Si(001) with an overlayer of SiO2, Si atom (bonded to 4 O at 1.57 to 1.77 Å; 2.5 Å from the defect's centre; 5.3 Å into the amorphous SiO2 from the interface) at a Si dangling bond (backed by three O) (charge +1; 3.4 Å into the amorphous SiO2 from the interface) in a stack
functional: r2SCAN ΔSCF on HSE06 geometries
remark: atoms' shifts narrowly missed their lab check; one small model of the interface; a final state kept from drawing electrons into an empty level; the frozen core made Si's shifts 12% too large in test molecules
defect-induced shift in the Si 2p binding energy of the same atom: 1.85 eV

the reaction C2H5* → CH3CH* + H* on Si-terminated IrSi(011) (axes b < a < c)
functional: harmonic transition-state theory on r2SCAN+rVV10//rev-vdW-DF2
remark: the same calculation in rev-vdW-DF2 missed its lab check on barriers
lg(k_fwd/s⁻¹) at 200 °C: 2.7
lg(k_fwd/s⁻¹) at 300 °C: 4.4
lg(k_fwd/s⁻¹) at 400 °C: 5.6
common logarithm of the rate constant of the back reaction in s⁻¹ per site, at 300 °C and unit coverages: 7.3

freestanding (11-20)-oriented film of wurtzite ZnO (P63mc, 10 cation layers thick), with 4 H2O taken up on each face per 29 Å² cell
functional: r2SCAN+rVV10
remark: the same calculation in HSE06 missed its lab check; some molecules are loosely bound and turn easily; sensitive to the arrangement of H; the k-mesh can miss a band edge
average bulk-referenced IP of the two surfaces: 6.39 eV

the reaction HCN* → CH* + N* on Ru(0001)
functional: RPBE//rev-vdW-DF2
forward barrier Ea,fwd, referenced to the adsorbed reactant: 0.64 eV
ETS relative to the gas-phase reactant: -0.57 eV

clean tungsten (110) surface, reaction Ru(dmbd)(CO)3 → C9H9O3Ru* + H* (by C-H scission; Ru(dmbd)(CO)3 = tricarbonyl(2,3-dimethylbutadiene)ruthenium), 1.13 nm² cell
functional: rev-vdW-DF2//r2SCAN+rVV10
remark: r2SCAN+rVV10 missed its lab check on barriers
barrier height measured from the adsorbed state: 0.91 eV
ΔE‡ relative to the separated reactants: -4.12 eV

amorphous TiO2 with 4.1 OH per nm², reaction O-H* + Ru(EtCp)2 → O-Ru(EtCp)* + EtCpH (Ru(EtCp)2 = bis(ethylcyclopentadienyl)ruthenium) at a full inhibitor layer of acetylacetone (enol) (bound by Hacac + OH* → C5H7O2* + H2O; 2.0 per nm²), less one molecule per cell,, 1.46 nm² cell, gas at 10 Pa
functional: transition-state theory on optB88-vdW//r2SCAN+rVV10
remark: not checked against measurements; one patch of a glass that a learned potential made; with estimated vibrations
log10 of the net turnover frequency in s⁻¹ at 150 °C, neglecting competing reactions: -15.0
log10 of the net turnover frequency in s⁻¹ at 250 °C, neglecting competing reactions: -12.4
log10 of the net turnover frequency in s⁻¹ at 350 °C, neglecting competing reactions: -10.7

gas-phase dissociative ionization e⁻ + ZnH(SMe) → Zn(SMe)⁺ + H + 2 e⁻
functional: ωB97M-V//ωB97X-D3(BJ)
remark: not checked against measurements
thermochemical reaction threshold ΔE(0 K): 11.11 eV

amorphous Si3N4 film surface with NH2 and NH site densities of 4.3 and 4.3 nm⁻², respectively, reaction N-H* + HfCp(NMe2)3 → N-Hf(C5H5)(NMe2)2* + HNMe2 (HfCp(NMe2)3 = (cyclopentadienyl)tris(dimethylamido)hafnium) at a full inhibitor layer of hexafluoroacetylacetone (enol) (bound by Hhfac + NH2* → C5HO2F6* + NH3; 1.7 per nm²), 1.16 nm² cell, gas at 10 Pa
functional: transition-state theory on HSE06-D3(BJ)//r2SCAN+rVV10
remark: not checked against measurements; an unconfirmed saddle; its edge-sharing tetrahedra may be unusually reactive; one patch of a glass that a learned potential made; the slab has a lower form; with estimated vibrations
Arrhenius activation energy Ea with the adsorbed state as initial state, T = 250 °C: 1.91 eV
log10 of the first-order rate constant for reaction of the adsorbed species, in s⁻¹, at 250 °C: -7.4
log10 of the reactive uptake coefficient at 250 °C: -24.3